According to PBE, the point defect P_C in sodium palladium carbide Na2PdC2 [P-3m1] (1/12 substitution) (remark: doubtful: it includes the strain energy of another functional's geometry) has a substitution energy E_sub of 0.65 eV.
According to PBE, Re substituting for Mo in WMoSe4 [P-6m2] (1 in 4) (remark: doubtful: it includes the strain energy of another functional's geometry) has a substitution energy E_sub of 1.89 eV.
According to r2SCAN, S substituting for Sb in InGaAsSb [R3m] (1 in 7) (remark: doubtful) has a substitution energy E_sub of -0.95 eV.
At the r2SCAN level, the point defect Al_Mg in ordered Mg2Sn0.5Si0.5O4 [F-43m] (1/8 substitution) shows a substitution energy E_sub of 1.44 eV.
At the PBEsol level, the point defect Ba_K (10-fold site) in potassium cadmium arsenide K4CdAs2 [R-3m] (1/16 substitution) (remark: doubtful) shows a substitution energy E_sub of -0.53 eV.
At the PBEsol level, Zr substituting for Sc in half-Heusler ScPtSb [F-43m] (1 in 16) shows a substitution energy E_sub of 1.21 eV.
According to MACE-MPA-0 (machine-learned potential), the point defect Se_Cl in nantokite (CuCl) (1/16 substitution) has a substitution energy E_sub of 0.52 eV.
According to PBE, the point defect Pb_Sn in NiAs-type AuSn (1/16 substitution) (remark: doubtful: it includes the strain energy of another functional's geometry) has a substitution energy E_sub of 0.22 eV.
At the r2SCAN level, the point defect Mn_Cu in stannite Cu2ZnGeTe4 (1/8 substitution) shows a substitution energy E_sub of -0.27 eV.
At the PBEsol level, the point defect C_N in LiCa3MgB3N6 [R-3m] (1/12 substitution) shows a substitution energy E_sub of 4.33 eV.
According to MACE-MPA-0 (machine-learned potential), Mg substituting for Mn in MnTaSe2Te2 [P-6m2] (1 in 4) (remark: not the ground state; doubtful: it includes the strain energy of another functional's geometry) has a substitution energy E_sub of 0.03 eV.
At the PET-OMat-S (machine-learned potential) level, the point defect Ge_Sn in barium tin oxide Ba2SnO4 [I4/mmm] (1/5 substitution) shows a substitution energy E_sub of 0.30 eV.
According to r2SCAN, the point defect Cl_S (site 2 of 2) in ordered CdS0.4Se0.2Te0.4 [Cm] (1/6 substitution) has a substitution energy E_sub of 0.49 eV.
According to PBEsol, In substituting for Cd in CdMg3O4 [Amm2] (1 in 4) has a substitution energy E_sub of -0.28 eV.
According to SevenNet-0 (machine-learned potential), the point defect Cl_O (site 2 of 6) in magnesium zinc oxide MgZn5O6 [P3m1] (1/18 substitution) has a substitution energy E_sub of 1.98 eV.
According to LDA, the point defect C_P in molybdenum phosphide MoP [P3m1] (1/18 substitution) has a substitution energy E_sub of 2.42 eV.